Na3Bi2P3O12 (space group P63/m) by HSEsol => theoretical band gap 4.95 eV
Fe2Tl7O2Cl8 (space group I4/mmm) by a learned potential, which relaxed it where DFT didn't => volume, as a learned potential alone relaxes it 24.22 Å³ per atom, formation energy, as a learned potential alone relaxes it -1.161 eV per atom, energy above rivals, as a learned potential alone relaxes it 35 meV per atom
Tc2BiNaO6 (space group R3) by HSE => theoretical least direct gap 2.49 eV, density 7.28 g/cm³
Cr3BeO6 (space group Pmn21) by r²SCAN+U => formation energy -2.42 eV/atom
defect chalcopyrite HgGa2Te4 (space group I-4) by HSEsol => theoretical band gap 1.50 eV
K3B12H12Cl (space group R-3m) by r²SCAN => formation energy -0.53 eV/atom
Rh3YLi2O8 (space group R-3m) by r²SCAN (remark: the magnetic order is undecided) => magnetic moment 0.00 μB/atom
CdK4P2 (space group R-3m) by r²SCAN+rVV10 => bulk modulus 19 GPa
Au3K3Sb2 (space group R-3m) by r²SCAN+rVV10 => density 6.71 g/cm³, energy above competing phases -31 meV/atom, cohesive energy 2.98 eV/atom
strontium thorate (space group R3c) by r²SCAN => density 7.04 g/cm³, energy above competing phases 83 meV/atom, cohesive energy 6.88 eV/atom [observed: SrThO3 (orthorhombic perovskite, Pnma): density 7.07 g/cm³ (theoretical density)]
HfZrNi2 (space group Amm2) by GGA-PBEsol => formation energy -0.49 eV/atom
Au3CsSe2 (space group P-3m1) by HSE => magnetic moment 0.00 μB/atom
Chinese purple (space group I4/m) by r²SCAN => density 4.21 g/cm³, energy above competing phases 7 meV/atom, cohesive energy 5.92 eV/atom
BaCrCl4 (space group I4/mcm) by r²SCAN+U+rVV10 => magnetic moment 0.00 μB/atom
W4CeB4 (space group P42/n) by GGA-PBE => magnetic moment 0.00 μB/atom
NaCuNiF6 (space group Pc), element: Cu by r²SCAN+U+V => mean U by linear response in r2SCAN 5.61 eV, mean V to the ligands by linear response in r2SCAN 0.85 eV
RuCuO3 (space group C2) by r²SCAN linear response => magnon bandwidth by linear response 189 meV, Curie-Weiss temperature by linear response -121 K, magnon speed by linear response 47.7 km/s
Fe2KF5 (space group I4/mmm) by r²SCAN+U => formation energy -2.40 eV/atom
TlOCl (space group Pmmn) by r²SCAN+rVV10 => formation energy -0.89 eV/atom
WCrBa2O6 (space group I4/mmm) by r²SCAN+U+rVV10 => volume 12.8 Å³/atom
BiIrOS2 (space group Pnma) by r²SCAN+D4 => magnetic moment 0.00 μB/atom
lithium beryllium phosphate (space group Pna21) by r²SCAN => volume 9.9 Å³/atom
Fe3Th7 (space group P63mc), compare: elements by DFT-LDA => volume in LDA 23.30 Å³ per atom, formation energy in LDA -0.131 eV per atom, largest moment on an atom in LDA 0.00 μB
BeNiW (space group Pnma) by r²SCAN => shear modulus 155 GPa, Young's modulus 387 GPa
double perovskite barium indium tantalate by an optimally tuned hybrid with spin-orbit coupling => theoretical band gap 6.49 eV
MoVF6 (space group Fm-3m) by r²SCAN+U => volume 15.9 Å³/atom
ZnMg2Li3N3 (space group Imm2) by r²SCAN => density 3.27 g/cm³, energy above competing phases -1 meV/atom, cohesive energy 3.32 eV/atom
TlLiCl2 (space group I4/mcm) by HSE => theoretical least direct gap 2.51 eV
trilithium tantalate (space group Pmn21) by r²SCAN => magnetic moment 0.00 μB/atom
PtCoK2F6 (space group P4/m) by r²SCAN+U => magnetic moment 0.00 μB/atom
AgCs3Cl4 (space group P-4m2) by r²SCAN+rVV10 => formation energy -1.91 eV/atom
InAuPdZr (space group F-43m) by r²SCAN => formation energy -0.65 eV/atom